| compound | space group | system | functional | remark | result |
|---|---|---|---|---|---|
| IrV<sub>3</sub>Zr<sub>2</sub> | R-3m | - | r2SCAN meta-GGA | - | bulk modulus 187 GPa |
| Ba<sub>2</sub>FeLaO<sub>6</sub> | Fm-3m | - | r²SCAN+rVV10 | not the ground state | largest spin moment on one atom 2.567 μB |
| Au<sub>8</sub>Mg<sub>2</sub>Pd(110) surface | C2/m | 11.6 Å film | r2SCAN meta-GGA | - | work function 4.44 eV |
| AgGaMg<sub>2</sub>S<sub>4</sub> | I-42m | - | LDA (VWN) | - | calculated band gap 1.90 eV |